Computed values

We ran HSE06 on a tungsten interstitial defect (W_i) in wurtzite aluminum nitride (electrically neutral) (remark: from a small supercell, whose images affect the defect strongly) and found that its distance from W to Al (the 4th to 6th nearest Al) is 2.42 Å and its stretching force constant between W and Al (the 4th to 6th nearest Al) is 8.9 eV/Å².